Simulation summary

With DFT-r2SCAN, we obtain for YbMg (space group Pm-3m) a real part of the dielectric function at 633 nm of -7.8 and an absorptive part ε$_{2}$ of the complex permittivity for 633 nm light of 10.

Calculations on intermetallic Rh$_{5}$PtGa$_{4}$ (space group P4/mmm) with DFT-r2SCAN yield a real part of the dielectric function at 633 nm of -0.99 and an absorptive part ε$_{2}$ of the complex permittivity for 633 nm light of 20.

With DFT-r2SCAN, we obtain for intermetallic ZrMn$_{2}$Al$_{5}$ (space group I4/mmm) a real part of the dielectric function at 633 nm of 3.8 and an absorptive part ε$_{2}$ of the complex permittivity for 633 nm light of 25.

Calculations on intermetallic CrCoRuGa (space group F-43m) with DFT-r2SCAN yield a real part of the dielectric function at 633 nm of 12 and an absorptive part ε$_{2}$ of the complex permittivity for 633 nm light of 31.

With DFT-r2SCAN, we obtain for Sr$_{2}$Ag$_{4}$Ga$_{3}$Ge (strontium silver gallium germanide) (space group P-4m2) a real part of the dielectric function at 633 nm of -14 and an absorptive part ε$_{2}$ of the complex permittivity for 633 nm light of 13.

With DFT-r2SCAN, we obtain for Zr4NiRu (space group I422) a real part of the dielectric function at 633 nm of -0.28 and an absorptive part ε$_{2}$ of the complex permittivity for 633 nm light of 25.

With DFT-r2SCAN, we obtain for intermetallic Sr$_{2}$AuZn$_{3}$ (space group Fmmm) a real part of the dielectric function at 633 nm of -11 and an absorptive part ε$_{2}$ of the complex permittivity for 633 nm light of 9.4.

Calculations on intermetallic Hf$_{2}$TaZn$_{6}$ (space group P6/mmm) with DFT-r2SCAN yield a real part of the dielectric function at 633 nm of 2.0 and an absorptive part ε$_{2}$ of the complex permittivity for 633 nm light of 18.

Calculations on LaCoC$_{2}$ (lanthanum cobalt carbide) (space group P4$_{1}$) with DFT-r2SCAN yield a real part of the dielectric function at 633 nm of 7.9 and an absorptive part ε$_{2}$ of the complex permittivity for 633 nm light of 21.

Calculations on HfPd5Sb (space group P4/mmm) with DFT-r2SCAN yield a real part of the dielectric function at 633 nm of 7.6 and an absorptive part ε$_{2}$ of the complex permittivity for 633 nm light of 30.

With DFT-r2SCAN, we obtain for intermetallic Hf$_{2}$NiAu$_{3}$ (space group P4mm) a real part of the dielectric function at 633 nm of 15 and an absorptive part ε$_{2}$ of the complex permittivity for 633 nm light of 15.

Calculations on intermetallic Ca$_{4}$Au$_{3}$In (space group Pmmm) with DFT-r2SCAN yield a real part of the dielectric function at 633 nm of -8.6 and an absorptive part ε$_{2}$ of the complex permittivity for 633 nm light of 4.4.